Computed values

| Formula | Symmetry | System | Method | Remark | Result |
|---|---|---|---|---|---|
| Mg2SiGeAs4 | I-4, no. 82 | - | GGA-PBEsol | without LO-TO splitting | ω_max(Γ) 381 cm-1 |
| Sr2CoRuFe2Si4 | C222 | - | r2SCAN+rVV10 | - | volume per atom 16.9 Å^3/atom |
| InGaB4N6 | Cm, no. 8 | - | r2SCAN meta-GGA | - | formation enthalpy -0.67 eV/atom |
| GaAlAsSb | R3m | - | optB88-vdW | doubtful: it includes the strain energy of another functional's geometry | formation enthalpy -0.30 eV/atom |
| RbK2LaBr6 | R3, no. 146 | biaxial ε_∥ = -0.5%, (0001) plane | GGA-PBEsol | without LO-TO splitting | ω_max(Γ) 162 cm-1 |
| TiVSi | P4/nmm, no. 129 | ε = +2% along [100], all other strain components zero | GGA-PBEsol | - | DOS near E_F (about ±0.2 eV) 0.543 states/eV per atom; total energy per atom referenced to zero strain 3.363 meV atom⁻¹; uniaxial tensile stress (negative in compression) 3.650 GPa |
| Sb2Te5 | Fdd2, no. 43 | - | r2SCAN meta-GGA | - | electron band mass 0.26 m₀ |
| KBaTi2O6 | Fm-3m, no. 225 | - | PBEsol+SOC | - | total magnetic moment per atom 0.01 μB per atom |
| LaScSe2 | P4/mmm, no. 123 | - | GGA-PBEsol | - | elastic stiffness constant C13 19.53 GPa; elastic stiffness constant C33 200.3 GPa; elastic stiffness constant C44 11.90 GPa; ħω_p (directional average) 5.218 eV; in-plane Drude plasma frequency 5.200 eV; ω_p ∥ c 5.253 eV |
| MgHgBeS3 | Imm2, no. 44 | biaxial ε_∥ = -3%, (001) plane | HSEsol+SOC | - | calculated minimum vertical band gap 2.553 eV; total energy per atom referenced to zero strain 9.513 meV atom⁻¹; average in-plane stress (tensile positive) -2.629 GPa |
| VIrCo | P63/mmc | - | HSE06 hybrid DFT | - | calculated VBM–CBM gap 0.00 eV |
| RuNi2Cu | P-6m2 | +0.5% biaxial strain in the (11-20) plane | r2SCAN meta-GGA | - | lattice constant a 2.582 angstrom; unit cell dimension c 8.149 angstrom; mass density 9.998 g/cm^3; average nearest-neighbor distance ⟨d_NN⟩ 2.518 angstrom; distance from ruthenium to the closest atom in its first coordination shell 2.527 angstrom; longest Ru–neighbour distance in the first coordination sphere 2.582 angstrom |